Calculations on In replacing Ga (In_Ga) in Ga2Si2O7 (C2/m) (1 out of 8) with HSE06 yield a computed largest gap near E_F of 5.494 eV and a computed electronic gap between occupied and empty levels of 5.494 eV.
With AM05, we obtain for S substituting for O in Ba2LiOsO6 (Fm-3m) (16.7% S) a density of electronic states g(E) within roughly 0.4 eV on either side of the Fermi level of 0.553 states/eV per atom.
With r2SCAN, we obtain for neutral interstitial Cu (Cu_i) in Ta4CuTe4Se4 (I-4m2) (26 atoms per supercell) a largest displacement of a host atom of 0.230 angstrom.
Calculations on a neutral missing O atom (v_O) (site 1 of 8) in HfTi3O8 (Cm) (supercell size: 36 atoms, reference: pure elements) with PBEsol yield an E_f of 5.03 eV.
Calculations on Hf2SeTe3 (Pm) with LDA (remark: doubtful: it includes the strain energy of another functional's geometry) yield a ΔE_f of -0.92 eV atom⁻¹.
Calculations on Li3Ta3O8N (P1) (well-separated dopants) with r2SCAN+D3(BJ)-ATM yield a total spin moment per cell of 2 μB and a maximum local spin moment of 1.413 μB.
Calculations on Zn replacing Ti (Zn_Ti) in pseudobrookite magnesium dititanate (1 out of 12) with PBEsol yield a substitutional energy of 9.15 eV.
With PBEsol, we obtain for Hf8Co4CuRh3 (I4/mmm) a volume of 15.9 Å^3/atom.
With PET-OMAD-S (machine-learned potential), we obtain for Zr replacing Ta (Zr_Ta) (next to 10 Co and 2 Rh) in Ta3RhCo8 (P2/m) (1 out of 6) a substitutional energy of 0.20 eV.
Calculations on the (11-20) surface of CaYTeSe (R3m) (8.4 Å film) with r2SCAN yield an average nearest-neighbor distance ⟨d_NN⟩ of 2.885 angstrom, a separation of the film's two opposite outermost atomic planes of 6.867 angstrom and a minimum distance between any two atoms of 2.787 angstrom.
With HSE06, we obtain for Ba substituting for Sr (3-fold site) in Sr2Ag (C2/m) (1 in 24) a substitutional energy of 0.08 eV.
Calculations on a (11-20)-oriented InSn2Te3 surface (P-3m1) (film thickness 4.4 Å) with MS1 yield a computed electronic band gap of 0.00 eV.
Calculations on Pb replacing Ti (Pb_Ti) (site 2 of 2) in Ni3Ti-type TiPd3 (1 out of 12) with HSE06 yield a substitutional energy of 1.26 eV.
With HSE06, we obtain for the (1 0 0) surface of strontium iron rhenium oxide (Sr2FeReO6) (I4/m) (film thickness 5.5 Å) a maximum local spin moment of 3.306 μB.
With HSE06, we obtain for a neutral Ir-on-Zn antisite defect (Ir_Zn) in Sr2IrZn (R3m) (28 atoms per supercell) a density of electronic states g(E) within roughly 0.4 eV on either side of the Fermi level of 0.504 states/eV per atom.
With vdW-DF3-opt2, we obtain for a (0 1 0)-oriented SrAg2GaSn surface (Imm2) (film thickness 6.7 Å) (remark: doubtful: it includes the strain energy of another functional's geometry) a surface energy σ of 0.84 J/m2.